Calculated properties

## tetragonal SrAu<sub>3</sub>Ge (strontium gold germanide) [P4/nmm, No. 129]
r2SCAN, for the best-conducting or the mean polarisation results
energy of the lowest plasmon for the best-conducting or the mean polarisation: 11.54 eV

## tetragonal Cs<sub>2</sub>Mg<sub>4</sub>In<sub>2</sub>P<sub>3</sub> (cesium magnesium indium phosphide) [I4/mmm, No. 139]
r2SCAN+rVV10, for the best-conducting or the mean polarisation results
energy of the lowest plasmon for the best-conducting or the mean polarisation: 2.27 eV

## cubic MgAuAl intermetallic [F-43m, No. 216]
r2SCAN, for the best-conducting or the mean polarisation results
energy of the lowest plasmon for the best-conducting or the mean polarisation: 2.99 eV

## trigonal CaMg<sub>7</sub>B<sub>2</sub> (calcium magnesium boride) [P3m1, No. 156], wavelength: 564, thickness: 10
PBEsol, for the best-conducting or the mean polarisation results
energy of the lowest plasmon for the best-conducting or the mean polarisation: 7.09 eV

## orthorhombic ThCoSi<sub>2</sub> (thorium cobalt silicide) [Cmcm, No. 63]
r2SCAN, for the best-conducting or the mean polarisation results
energy of the lowest plasmon for the best-conducting or the mean polarisation: 16.76 eV

## tetragonal HfGeSe [P4/nmm, No. 129], wavelength: 633, thickness: 10
r2SCAN, for the best-conducting or the mean polarisation results
energy of the lowest plasmon for the best-conducting or the mean polarisation: 20.33 eV

## tetragonal OsO<sub>2</sub> (osmium oxide) [P4<sub>2</sub>/mnm, No. 136]
r2SCAN, for the best-conducting or the mean polarisation results
energy of the lowest plasmon for the best-conducting or the mean polarisation: 2.63 eV

## Zr2SiSb3 [P4/nmm]
r2SCAN+rVV10, for the best-conducting or the mean polarisation results
energy of the lowest plasmon for the best-conducting or the mean polarisation: 17.19 eV

## orthorhombic KTa<sub>2</sub>S<sub>4</sub> (potassium tantalum sulfide) [Pmm2, No. 25]
r2SCAN+rVV10, for the best-conducting or the mean polarisation results
energy of the lowest plasmon for the best-conducting or the mean polarisation: 1.06 eV

## CsAu4 [Fmmm]
r2SCAN, for the best-conducting or the mean polarisation results
energy of the lowest plasmon for the best-conducting or the mean polarisation: 4.97 eV

## trigonal HfZrSiCl<sub>2</sub> [P3m1, No. 156]
r2SCAN+rVV10, for the best-conducting or the mean polarisation results
energy of the lowest plasmon for the best-conducting or the mean polarisation: 5.23 eV

## Ca3PbSn2 [Cmcm]
r2SCAN, for the best-conducting or the mean polarisation results
energy of the lowest plasmon for the best-conducting or the mean polarisation: 0.76 eV